DFT (r2SCAN) run on orthorhombic MgAgAl [Pnma] finished: avg. Bader charge (Mg) = 1.56 e, avg. Bader charge (Ag) = -2.16 e, avg. Bader charge (Al) = 0.60 e
DFT (r2SCAN) run on Ca2NiGe2 [C2/m] finished: avg. Bader charge (Ca) = 1.35 e, avg. Bader charge (Ni) = -0.56 e, avg. Bader charge (Ge) = -1.07 e
r2SCAN+U run on rhombohedral Co2ScSnO6 [R3] finished: avg. Bader charge (Co) = 1.46 e, avg. Bader charge (Sc) = 2.12 e, avg. Bader charge (Sn) = 2.56 e, avg. Bader charge (O) = -1.27 e
DFT (r2SCAN) run on cubic Ba4Mg6F19 [I23] finished: avg. Bader charge (Ba) = 1.68 e, avg. Bader charge (Mg) = 1.79 e, avg. Bader charge (F) = -0.92 e
r2SCAN+U run on trigonal Sr3NiRh2O9 [P-3m1] finished: avg. Bader charge (Sr) = 1.65 e, avg. Bader charge (Ni) = 1.43 e, avg. Bader charge (Rh) = 1.83 e, avg. Bader charge (O) = -1.11 e
DFT (r2SCAN) run on rhombohedral ScMg2HfPd4 [R-3m] finished: avg. Bader charge (Sc) = 1.63 e, avg. Bader charge (Mg) = 1.57 e, avg. Bader charge (Hf) = 1.71 e, avg. Bader charge (Pd) = -1.62 e
DFT (r2SCAN) run on hexagonal HfZrAs2 [P63mc] finished: avg. Bader charge (Hf) = 1.71 e, avg. Bader charge (Zr) = 1.63 e, avg. Bader charge (As) = -1.67 e
DFT (r2SCAN) run on tetragonal Zr2Pd2Cu2InAl [P-4m2] finished: avg. Bader charge (Zr) = 1.59 e, avg. Bader charge (Pd) = -1.50 e, avg. Bader charge (Cu) = -0.67 e, avg. Bader charge (In) = 0.03 e, avg. Bader charge (Al) = 1.14 e
r2SCAN+rVV10 run on TcSbO2F8 [P21/c] finished: avg. Bader charge (Tc) = 2.82 e, avg. Bader charge (Sb) = 3.40 e, avg. Bader charge (O) = -0.51 e, avg. Bader charge (F) = -0.65 e
DFT (r2SCAN) run on Sc6NiGe2 [P-62m] finished: avg. Bader charge (Sc) = 1.31 e, avg. Bader charge (Ni) = -3.09 e, avg. Bader charge (Ge) = -2.38 e
r2SCAN+U run on trigonal BaYPuO6 [P-31c] finished: avg. Bader charge (Ba) = 1.69 e, avg. Bader charge (Y) = 2.23 e, avg. Bader charge (Pu) = 2.74 e, avg. Bader charge (O) = -1.11 e
DFT (r2SCAN) run on Cu3Ag [C2/m] finished: avg. Bader charge (Cu) = 0.05 e, avg. Bader charge (Ag) = -0.16 e
DFT (r2SCAN) run on Mg5Rh4Pd [P4/mmm] finished: avg. Bader charge (Mg) = 1.58 e, avg. Bader charge (Rh) = -1.62 e, avg. Bader charge (Pd) = -1.42 e
r2SCAN+U run on tetragonal barium cobalt vanadate [I41/acd] finished: avg. Bader charge (Ba) = 1.64 e, avg. Bader charge (Co) = 1.47 e, avg. Bader charge (V) = 2.26 e, avg. Bader charge (O) = -1.14 e
r2SCAN+rVV10 run on monoclinic Rb2Y2HfS6 [C2/m] finished: avg. Bader charge (Rb) = 0.82 e, avg. Bader charge (Y) = 2.03 e, avg. Bader charge (Hf) = 2.29 e, avg. Bader charge (S) = -1.33 e
DFT (r2SCAN) run on tetragonal K2TeO2F4 [I4/m] finished: avg. Bader charge (K) = 0.90 e, avg. Bader charge (Te) = 3.52 e, avg. Bader charge (O) = -1.18 e, avg. Bader charge (F) = -0.74 e